the reaction CH3N* → CH3* + N* on Al/Sc-terminated Al3Sc(111); RPBE//rev-vdW-DF2 (remark: not checked against measurements); ΔEr (each adsorbed species calculated separately): 0.28 eV
SiCl(CH3)3* → Si(CH3)3* + Cl* on Ru(0001); rev-vdW-DF2 (remark: not checked against measurements); ΔEr (each adsorbed species calculated separately): -1.23 eV